DFT results

amorphous InGaZnO4 of low density (5.53 g/cm³), O atom (bonded to 1 In, 1 Ga and 1 Zn at 1.82 to 2.05 Å), defect-free, quenched sample 4; r2SCAN meta-GGA (remark: such values missed their lab check; a learned potential made the glass); quadrupole coupling C_Q of ¹⁷O: 3.97 MHz; field-gradient asymmetry η: 0.82
amorphous In-Ga-Zn oxide (In:Ga:Zn = 4:2:3), O atom (bonded to 2 In and 1 Zn; 3.22 Å from the defect) at an O vacancy (charge 0; the missing O was bonded to 1 In, 1 Ga and 1 Zn; nearest metals In at 1.4 Å, Zn at 1.9 Å, Zn at 2.7 Å, Ga at 3.1 Å and In at 3.4 Å); LAK on r2SCAN geometries (remark: such values missed their lab check; a learned potential made the glass); quadrupole coupling C_Q of ¹⁷O: -2.79 MHz